HSE06 predicts that Ba at the B position (BaB) in monoclinic Al7BN8 in Cm, No. 8 (ordered alloy) (remark: this charge state isn't settled) has a distance from the Ba atom to its nearest neighbour, N (charge -1) of 2.46 Å and a displacement of the Ba atom from the lattice site (charge -1) of 0.06 Å.